Calculated properties

With r²SCAN, we obtain for the kappa-phase Hf₉Mo₄P (112̄0) surface a surface energy of 2.2 J/m2.

With r²SCAN, we obtain for GaO₅Re [P2₁2₁2₁, no. 19] a volume of 17 Å³/atom.